DFT results

Within r2SCAN+U+rVV10, triclinic CsBaCo2Br8 (P-1, No. 2) is found to have a formation energy of -1.23 eV per atom.
Within r2SCAN+rVV10, monoclinic C6H3KN2O4 (Cc, No. 9) is found to have an electrons per atom (filled shells, K 3p) of 6.0, a band centre from the valence band top (filled shells, K 3p) of -10.99 eV, an electrons per atom (filled shells, C 2p) of 2.3, a band centre from the valence band top (filled shells, C 2p) of -5.21 eV, an electrons per atom (filled shells, O 2p) of 4.7 and a band centre from the valence band top (filled shells, O 2p) of -3.02 eV.
monoclinic Ti4VPd (C2/m, No. 12) was studied in r2SCAN (remark: metallic, and in good metals electrons carry most of the heat), where its bulk over shear modulus equals 2.12, its longitudinal sound speed equals 6.01 km/s, its transverse sound speed equals 3.24 km/s, its mean sound speed equals 3.61 km/s, its Debye temperature equals 426 K and its minimum lattice thermal conductivity equals 1.1 W/(m K).
triclinic Ba2NiTe4O10Cl2 (P-1, No. 2) was studied in r2SCAN+U, where its net magnetic moment equals 0.00 μB per atom.
Within r2SCAN, monoclinic CaAg(CO3)2 (C2/c, No. 15) is found to have a largest spin moment within a sphere of 0.32 μB.
rhombohedral KScTeSe (R3m, No. 160) was studied in r2SCAN+rVV10, where its quadrupole coupling size (Sc) equals 0.418 MHz, its highest NQR line (Sc) equals 0.090 MHz, its field gradient Vzz (Te) equals -0.162 ×10²¹ V/m², its field gradient's asymmetry (Te) equals 0.00, its field gradient Vzz (Se) equals -1.79 ×10²¹ V/m² and its field gradient's asymmetry (Se) equals 0.00.
Within r2SCAN+rVV10, 2H-VTe2 is found to have a mean Bader charge (V) of 1.12 e and a mean Bader charge (Te) of -0.56 e.
monoclinic CuSc6Se5 (C2/m, No. 12) was studied in r2SCAN, where its elastic constant (C11) equals 144 GPa, its elastic constant (C12) equals 40.7 GPa, its elastic constant (C13) equals 51.2 GPa, its elastic constant (C22) equals 145 GPa, its elastic constant (C23) equals 52.0 GPa and its elastic constant (C33) equals 134 GPa.
SrCa(SO4)2 (P-3m1) was studied in r2SCAN, where its formation energy equals -2.36 eV per atom.
Within r2SCAN, tetragonal CaCu8As4 (I4/m, No. 87) is found to have a reflectance (450 nm) of 45 %, a reflectance (550 nm) of 46 %, a reflectance (633 nm) of 44 % and a reflectance (650 nm) of 43 %.
Within r2SCAN, tetragonal La2Pt3CuSn4 (P-4m2, No. 115) is found to have a states at Fermi level with spin-orbit coupling of 0.42 per eV per atom.
Within r2SCAN, Fe5Al3 (Cmmm) is found to have an interband ε2 (0.5 eV) of 49, an interband ε2 (0.75 eV) of 28, an interband ε2 (1 eV) of 23, an interband ε2 (1.25 eV) of 15, an interband ε2 (1.5 eV) of 13 and an interband ε2 (2 eV) of 15.
Within r2SCAN, tetragonal Sc4TiRh5 (P4/mmm, No. 123) is found to have an interband ε2 (0.5 eV) of 87, an interband ε2 (0.75 eV) of 53, an interband ε2 (1 eV) of 32, an interband ε2 (1.25 eV) of 25, an interband ε2 (1.5 eV) of 18 and an interband ε2 (2 eV) of 11.
Within r2SCAN, Ba2MgAg3Ga4 (P-4m2) is found to have a field gradient Vzz (Ba) of 4.01 ×10²¹ V/m², a field gradient's asymmetry (Ba) of 0.21, a quadrupole coupling size (Ba) of 22.9 MHz, a highest NQR line (Ba) of 11.5 MHz and a field gradient Vzz (Mg) of -0.03 ×10²¹ V/m².
Within r2SCAN, tetragonal La2ScPt4Ge3 (P-4m2, No. 115) is found to have an electrons per atom (filled shells, La 5d) of 2.1, a band centre from the Fermi level (filled shells, La 5d) of -2.70 eV, an electrons per atom (filled shells, La 4f) of 0.2, a band centre from the Fermi level (filled shells, La 4f) of -2.19 eV, an electrons per atom (filled shells, Sc 3d) of 1.8 and a band centre from the Fermi level (filled shells, Sc 3d) of -2.66 eV.
monoclinic Ag3NbO4 (C2/c, No. 15) was studied in r2SCAN, where its shear modulus equals 13.0 GPa, its Young's modulus equals 36.3 GPa, its Poisson ratio equals 0.40, its density equals 6.47 g/cm³, its hydrostatic bulk modulus equals 49.3 GPa and its universal anisotropy index equals 1.8.